DFT results

According to DFT-r2SCAN, CuPS in Imm2 has a magnetic moment of 0.0 Bohr magnetons per atom.

According to DFT-r2SCAN, IrB₃S₃ in R3̄ has a magnetic moment of 0.0 Bohr magnetons per atom.